Computed values

Calculations on LiCrS2 (P-3m1) (on the lattice of LiCrSe2) with HSE06 yield a net magnetic moment μ of 0.75 μB per atom. Calculations on Ge2MnTe4 (R-3m) (+1.5% biaxial strain in the (0001) plane) with mBEEF yield a net magnetic moment μ of 0.49 μB per atom. Calculations on Hf₆MnAs₂ (P6̄2m, hexagonal) with HSE06 (remark: doubtful) yield a net magnetic moment μ of 0.35 μB per atom. Calculations on BaCoNi₃O₈ (R3̄m, rhombohedral) (at the lattice parameters of CaCoNi₃O₈) with PBEsol yield a net magnetic moment μ of 0.07 μB per atom. With HSEsol, we obtain for Fe3Rh2PtNi2 (Cm) a net magnetic moment μ of 1.74 μB per atom. Calculations on GdOH (R3̄m, rhombohedral) (-1.5% equibiaxial strain in (0001)) with mTASK yield a net magnetic moment μ of 2.33 μB per atom. Calculations on Cr₂BiTe₆ (P3̄1m, trigonal) ((112̄0)-layered antiferromagnetic order) with PBEsol yield a net magnetic moment μ of 0.00 μB per atom. With r²SCAN+D3(BJ), we obtain for VPtS₄ (Cm, monoclinic) (↑↑ spin arrangement) a net magnetic moment μ of 0.17 μB per atom. Calculations on Cu₂MnI₄ (Fmm2, orthorhombic) (at the lattice parameters of Cu₂CoI₄) with r²SCAN yield a net magnetic moment μ of 0.00 μB per atom. With r²SCAN, we obtain for CuNi₅Zn₂ (I4/mmm, tetragonal) a net magnetic moment μ of 0.23 μB per atom. Calculations on Ag₂InNiF₈ (P2/m, monoclinic) with HSE06 yield a net magnetic moment μ of 0.08 μB per atom. With mBJ, we obtain for TlNiAlF₆ (P312, trigonal) (+2.4% equibiaxial strain in (0001)) a net magnetic moment μ of 0.22 μB per atom. With LDA, we obtain for MoReS₃Se (P3m1, trigonal) (4 GPa) a net magnetic moment μ of 0.00 μB per atom. Calculations on Sc₂VAlO₆ (R3, rhombohedral) with HSE06 yield a net magnetic moment μ of 0.20 μB per atom. Calculations on Ta₂RuCo₃Ni₂ (Cmmm, orthorhombic) with vdW-DF-cx yield a net magnetic moment μ of 0.25 μB per atom. With PBEsol, we obtain for Fe₆NiPtN₂ (P4/mmm, tetragonal) (P4/mmm ordered phase, 33% dissimilar pairs) a net magnetic moment μ of 1.53 μB per atom.